Task: estimate the r2SCAN+rVV10 result for sphalerite-type ZnO with Si occupying 4.17% of the cation sublattice and compensating vacancies occupying 4.17% of it (stress-free, one quasi-random Zn44Si2O48 cell).
Answer: average Bader charge of Si 3.29 e, average Bader charge of Zn 1.28 e and average Bader charge of O -1.31 e

Q: What does r2SCAN+rVV10 give for monoclinic P21/c Hf₀.₂₅Zr₀.₇₅O₂ doped with 3.12% Si on the cation sites (stress-free, one quasi-random Zr24Hf7SiO64 cell)?
A: The average Bader charge of Si is 3.29 e, the average Bader charge of Zr is 2.68 e, the average Bader charge of Hf is 2.73 e and the average Bader charge of O is -1.36 e.